orthorhombic CuGeO₃
functional: r2SCAN+rVV10 and HSE06
clamped-ion dielectric permittivity ε(∞): 3.49
ionic dielectric constant: 3.34
index of refraction (n): 1.87
refractive index anisotropy (Δn): 0.148
R (below E_g): 0.092
electronic polarizability: 6.33 Å³ per formula unit
experiment: electronic permittivity 3 (along y)

BaAl(BO3)F2 in P63/m
functional: r2SCAN
clamped-ion dielectric permittivity ε(∞): 2.67
ionic dielectric constant: 6.32
index of refraction (n): 1.63
refractive index anisotropy (Δn): 0.040
R (below E_g): 0.058
electronic polarizability: 8.27 Å³ per formula unit

orthorhombic LaYbO₃ in No. 62
functional: r2SCAN and HSE06
clamped-ion dielectric permittivity ε(∞): 4.08
ionic dielectric constant: 25.6
index of refraction (n): 2.02
refractive index anisotropy (Δn): 0.052
R (below E_g): 0.114
electronic polarizability: 8.93 Å³ per formula unit

Ag₂MgO₄ in No. 88
functional: HSE06
clamped-ion dielectric permittivity ε(∞): 7.51
index of refraction (n): 2.74
refractive index anisotropy (Δn): 0.531
R (below E_g): 0.216
electronic polarizability: 13.0 Å³ per formula unit